At the r²SCAN level, an In atom (bonded to 5 O; 2.29 Å from the defect) at an O vacancy (charge +2; the missing O was bonded to 4 In; nearest metals In at 2.2 Å, In at 2.3 Å, In at 2.3 Å, In at 2.5 Å and In at 3.6 Å) in amorphous In-Ga-O with In:Ga = 2:1 (remark: not checked against measurements; a learned potential made the glass; without the cell's charged background, about 0.2 eV higher per unit of positive charge; with the core hole its sign may differ) shows an initial-state ΔBE(In 1s) vs. the In mean in the defect-free film of 0.44 eV and a defect-induced initial-state shift in the In 1s binding energy of the same atom of 0.39 eV.
At the r²SCAN level, an In atom (neighbours O at 2.05, 2.06, 2.10, 2.18 and 2.27 Å; nearest metal Ga at 3.25 Å; 2.58 Å from the defect) at interstitial H (charge +1; as a hydroxyl; nearest metals Ga at 2.4 Å, In at 2.6 Å, Ga at 3.1 Å, Ga at 3.2 Å and In at 3.2 Å) in amorphous In-Ga oxide (In:Ga = 1:2) (remark: not checked against measurements; a learned potential made the glass; includes a lasting rearrangement of the glass; without the cell's charged background, about 0.2 eV higher per unit of positive charge; with the core hole its sign may differ) shows an initial-state ΔBE(In 1s) vs. the In mean in the defect-free film of 0.21 eV and a defect-induced initial-state shift in the In 1s binding energy of the same atom of 0.42 eV.